First-principles data

Formula; Space group; System; Method; Remark; Surface energy [J/m2]
orthorhombic AlPtSc (001) surface; Pnma; 7.5 Å thin film; HSE12s+SOC; doubtful: it includes the strain energy of another functional's geometry; 1.8
tetragonal Bi4Ni (100) surface; P4/nbm; 6.5 Å thin film; PBEsol; -; 0.5